amorphous SiO2 with 4.1 OH per nm², reaction O-[C3H9Si]* + Ta(NMe2)5 → O-Ta(NMe2)4* + [C3H9Si]NMe2 (Ta(NMe2)5 = pentakis(dimethylamido)tantalum) at a full inhibitor layer of (dimethylamino)trimethylsilane (bound by SiMe3(NMe2) + H* → SiC3H9* + C2H7N; 2.8 per nm²), less one molecule per cell,, 1.45 nm² cell, gas at 10 Pa by transition-state theory on rev-vdW-DF2//r2SCAN+rVV10 (remark: not checked against measurements; a higher saddle may lie on the way; one patch of a glass that a learned potential made; the slab has a lower form; with estimated vibrations) → log10(k/s⁻¹) from the adsorbed state at 250 °C -18.6